[DFT (LDA)] Ir2Ti (Cmmm), (100) surface plane, 5.8 Å film (remark: doubtful: it includes the strain energy of another functional's geometry): surface energy γ = 3.78 J/m²
[DFT-PBEsol] cobalt metal (P6/mmm), (0001) surface plane, 10.4 Å film: surface energy γ = 2.64 J/m² [lab value: Co (Fm-3m): mean surface energy 1.95 J/m² (solid at melting point)]